Calculated properties

SrCo4O7 in C2/c; PBE+U; largest single-site spin moment (m_max): 2.880 Bohr magnetons
rhombohedral Mg4MnO6 in R-3c, #167; r2SCAN; largest single-site spin moment (m_max): 2.840 Bohr magnetons